First-principles data

Within r²SCAN+rVV10, a wurtzite-type Al0.67Sc0.33N(0001) capacitor with Ti-terminated TiN(111) electrodes at zero bias (8 cation planes thick, ordered alloy with zigzag chains of the rarer cation, rock-salt TiN strained to fit the film, single domain, with 1/3 F added for each outermost cation at its top interface, polarized toward the top interface, at the interface that the polarization points away from) (remark: not checked against measurements; the electrode is strained by up to 5.6%) is found to have an out-of-plane separation Δz between the film's outermost cations and the electrode's terminating plane of 2.46 angstrom, a Δz_buckling (first electrode layer) of 0.08 angstrom, a Bader charge per unit area of the electrode half nearer the interface of 5.77 e/nm², a mean QTAIM charge of the outermost N atoms in the film of -2.18 e and a furthest extent of the film's nitrogen beyond its last cation layer towards the electrode of 0.85 angstrom.

Within r²SCAN+rVV10, a short-circuited Au(001)/PbTiO3(001)/Au(001) capacitor with a tetragonal P4mm film (16 cation planes thick, ending in TiO2 below and PbO above, fcc Au strained to fit the film, abrupt single-domain model, polarized toward the top interface, reached by spontaneous reversal from the opposite polarity, at the interface that the polarization points toward) (remark: not checked against measurements; the electrode is strained by up to 5.7%; the film reconstructed here) is found to have an out-of-plane separation Δz between the film's outermost cations and the electrode's terminating plane of 2.76 angstrom, a Δz_buckling (first electrode layer) of 0.08 angstrom, a Bader charge per unit area of the electrode half nearer the interface of -1.87 e/nm², a mean QTAIM charge of the outermost O atoms in the film of -1.17 e and a furthest extent of the film's oxygen beyond its last cation layer towards the electrode of -0.40 angstrom.

Within r²SCAN+rVV10, a shorted MIM structure with VN(001) plates and a (001)-oriented P4mm KNbO3 insulator (16 cation planes thick, ending in NbO2 below and KO above, rock-salt VN strained to fit the film, started as one domain, polarized toward the top interface, polarity named as it started, at the interface that the polarization points toward) (remark: not checked against measurements; the film split into two opposed domains, so its polarization and field are only means) is found to have an out-of-plane separation Δz between the film's outermost cations and the electrode's terminating plane of 2.64 angstrom, a Δz_buckling (first electrode layer) of 0.82 angstrom, a Bader charge per unit area of the electrode half nearer the interface of 3.39 e/nm², a mean QTAIM charge of the outermost O atoms in the film of -1.08 e and a furthest extent of the film's oxygen beyond its last cation layer towards the electrode of 0.48 angstrom.

Within r²SCAN+rVV10, a shorted MIM structure with VN(001) plates and a (001)-oriented P4mm PbTiO3 insulator (16 cation planes thick, ending in TiO2 below and PbO above, rock-salt VN strained to fit the film, abrupt single-domain model, polarized away from the top interface, at the interface that the polarization points away from) (remark: not checked against measurements; the electrode is strained by up to 5.3%) is found to have an out-of-plane separation Δz between the film's outermost cations and the electrode's terminating plane of 2.92 angstrom, a Δz_buckling (first electrode layer) of 0.82 angstrom, a Bader charge per unit area of the electrode half nearer the interface of 4.42 e/nm², a mean QTAIM charge of the outermost O atoms in the film of -1.11 e and a furthest extent of the film's oxygen beyond its last cation layer towards the electrode of 0.71 angstrom.